Calculated properties

With transition-state theory on optB88-vdW//r2SCAN+rVV10, we obtain for the reaction C8H17S* + H2O → OctSH + OH* at a full inhibitor layer of 1-octanethiol (bound by OctSH → C8H17S* + ½ H2; 6.1 per nm²) on bare Cu(111) (1.48 nm² cell, gas at 10 Pa) (remark: r2SCAN+rVV10 missed its lab check on layers' densities and losses; a higher saddle may lie on the way; a lower path may exist) a log10 of the net rate per site in s⁻¹, ignoring competing reactions (150 °C) of -21.3, a log10 of the net rate per site in s⁻¹, ignoring competing reactions (250 °C) of -15.5, a log10 of the net rate per site in s⁻¹, ignoring competing reactions (350 °C) of -11.6 and a log10 of the net rate per site in s⁻¹, ignoring competing reactions (450 °C) of -8.7. Calculations on the reaction [C2H6N]* + Ru(acac)2(CO)2 → [C2H6N]Ru(acac)2(CO)* + CO (Ru(acac)2(CO)2 = bis(acetylacetonato)dicarbonylruthenium) at a full inhibitor layer of bis(dimethylamino)dimethylsilane (bound by SiMe2(NMe2)2 → SiC4H12N* + C2H6N*; 1.1 per nm²) on clean TiN(100) (1.78 nm² cell) with optB88-vdW//r2SCAN+rVV10 (remark: not checked against measurements; a structure isn't fully relaxed; from a constrained structure, not a true saddle; the true top may be higher) yield a transition-state energy (relative to the separated reactants) of 1.25 eV and an activation barrier (from the adsorbed state) of 2.47 eV. With optB88-vdW//r2SCAN+rVV10, we obtain for the reaction MoCl5 → MoCl4* + Cl* at a full inhibitor layer of butanethiol (bound by BuSH → C4H9S* + ½ H2; 6.5 per nm²) on clean NiAl(110) (0.92 nm² cell) (remark: not checked against measurements; a higher saddle may lie on the way; a surface atom is drawn up, over an unknown barrier; an unconfirmed saddle; the adsorbed precursor is ionized, so this holds only at about one per cell; the inhibitors move aside, over an unknown barrier) an activation barrier (from the adsorbed state) of 1.61 eV. With HSE06-D3(BJ)//r2SCAN+rVV10, we obtain for the reaction O-H* + MoO2Cl2 → O-MoO2Cl* + HCl at a full inhibitor layer of octylphosphonic acid (bound by OctPO3H2 → OctPO3H2*; 4.5 per nm²) on a-Al2O3 (7.2 OH/nm²) (1.11 nm² cell) (remark: not checked against measurements; one patch of a glass that a learned potential made; the reference layer relaxed to a lower form; the slab has a lower form) a reaction energy (from the separated reactants to the separated products) of 2.05 eV. Calculations on H2 adsorbed on amorphous SiO2 with 4.1 OH·nm⁻² following the surface reaction O-H* + Ru(cymene)(chd) → O-Ru(cymene)(chd·H)* (1.45 nm² cell) with ωB97M-V//r2SCAN+rVV10 (remark: not checked against measurements; one patch of a glass that a learned potential made; the precursor's own reaction is doubtful; the slab has a lower form) yield a molecular adsorption energy (negative if bound) of -0.18 eV. Calculations on tetrakis(dimethylamido)hafnium adsorbed on a full inhibitor layer of p-toluidine (bound by toluidine + OH* → C7H8N* + H2O; 4.2 per nm²), less one molecule per cell, on a-HfO2 (6.7 OH/nm²) (1.19 nm² cell) with r2SCAN+rVV10 (remark: one patch of a glass that a learned potential made) yield a shortest distance from the molecule's Hf to an inhibitor's H of 3.00 Å, a height of the precursor's Hf above the undisturbed layer's top heavy atom of 1.2 Å and a net Bader charge of the adsorbed molecule of 0.01 e. Calculations on the reaction MoO2(acac)* + H2 → (MoO2(acac)·H2)* (with its H-H bond parted) on amorphous WO3 with 4.1 OH per nm² (a model of tungsten's native oxide), carrying the product of MoO2(acac)2 → MoO2(acac)* + acac* (1.46 nm² cell) with HSE06-D3(BJ)//r2SCAN+rVV10 (remark: not checked against measurements; a spin crossing wasn't calculated; one patch of a glass that a learned potential made; the path was followed in a higher electronic state; the precursor's own reaction is doubtful) yield an activation barrier (from the adsorbed state) of 1.62 eV and a transition-state energy (relative to the separated reactants) of 1.53 eV. Calculations on the reaction Ru(tmm)(CO)3 → C7H5O3Ru* + H* (by C-H scission, on the surface's metal atoms; Ru(tmm)(CO)3 = tricarbonyl(trimethylenemethane)ruthenium) at a full inhibitor layer of aniline (bound by aniline → C6H6N* + ½ H2; 4.0 per nm²) on ruthenium (0001) surface with an ordered (2×2) oxygen adlayer in hcp hollows at 1/4 monolayer coverage (1.76 nm² cell) with rev-vdW-DF2//r2SCAN+rVV10 (remark: not checked against measurements; an unconfirmed saddle; includes a rearrangement of the surface; the inhibitors move aside, over an unknown barrier) yield a transition-state energy (relative to the separated reactants) of 1.66 eV, an activation barrier (from the adsorbed state) of 2.04 eV and a shift of the transition-state energy by the inhibitor (inhibited less uninhibited surface, each at its best site) of 3.30 eV.